First-principles data

CdRhNiPb (#216); rSCAN; average DOS within approximately ±0.2 eV of the Fermi level 0.756 states/eV per atom; ⟨vF⟩ 4.643 10⁵ m/s
RhAlCu4 (#123); PBEsol; bulk modulus B0 173 GPa
TiNi2 (#227), uniaxial strain ε = +1.6% along [001]; HSE06; average volume per atom 12 A^3/atom
MnRhPtGa (#216); r2SCAN-L; formation energy -0.6 eV per atom
In2ScAlO6 (#148); r²SCAN; CBM effective mass 0.35 mₑ
BaIn2PbCl6 (#146), in the SrIn2PbCl6 lattice; PET-MAD-S 1.6 (machine-learned potential); lowest ω_opt(Γ) (< 0 if imaginary) 24.19 cm-1
Y2ScRh3Ni3In3 (Imm2), +1% biaxial strain in the (010) plane, other dimensions held; PBEsol; average DOS within approximately ±0.4 eV of the Fermi level 0.669 states/eV per atom; energy relative to the unstrained structure 3.072 meV atom⁻¹; average in-plane normal stress (+ tensile, − compressive) 2.862 GPa
Cu4SiGeTe6 (#8); AM05; computed VBM–CBM gap 0.0 eV
K2Na2Cd4BiAs3 (#107); LAK; computed VBM–CBM gap 0.3 eV
CaYAsS (#160); PBEsol; average volume per atom 23 A^3/atom
GdGa3O6 (C2/m); mBEEF; net spin moment 0.7 μB per atom
LiCd2InTeSe3 (#8); HSE06; average volume per atom 29 A^3/atom
SnSiO4 (Cmmm); HSE06; computed minimum vertical band gap 4.231 eV
GaAl4N5 (Immm), -1.5% uniaxial strain along [010]; PBEsol (remark: without LO-TO splitting); highest-frequency Γ mode without LO–TO splitting 764 cm-1
scandium oxysulfide (#164), (0001) in-plane biaxial strain of +1.5%; r²SCAN; energy relative to the unstrained structure 4.774 meV atom⁻¹; average in-plane normal stress (+ tensile, − compressive) 3.857 GPa
Ir5Cu (P4/mmm); PBEsol; average volume per atom 14 A^3/atom
Li2Tl2STe3 (#5), (001) in-plane biaxial strain of -1%; HSE06; a-axis length 13.72 Å; lattice parameter b 6.325 Å; length of lattice vector c 6.293 Å; density 5.639 g/cm3; avg. NN distance rNN 2.582 Å; smallest first-neighbour distance of thallium 2.586 Å
ScPtAg2 (#123), at a pressure of 10 GPa; mBEEF; average DOS within approximately ±0.2 eV of the Fermi level 0.564 states/eV per atom; ⟨vF⟩ 5.005 10⁵ m/s
SrIn4Bi2 (#12); PET-OMAD-S (machine-learned potential); average volume per atom 29 A^3/atom
Pt3Se4S4 (#146); M11-L; average DOS within approximately ±0.4 eV of the Fermi level 0.498 states/eV per atom
CaCoSn (P4/nmm); LDA; average volume per atom 21 A^3/atom
SrCa2Cd (P4mm); r2SCAN+SOC; computed VBM–CBM gap 0.0 eV
In2Sb2Te3Se3 (#6); LDA (remark: doubtful: it includes the strain energy of another functional's geometry); formation energy -0.2 eV per atom
Ca3GaO (#221), (001) in-plane biaxial strain of -1.6%; PBEsol (remark: doubtful: the k-mesh, or the interpolation on it, may be too coarse); energy relative to the unstrained structure 3.643 meV atom⁻¹; average in-plane normal stress (+ tensile, − compressive) -1.517 GPa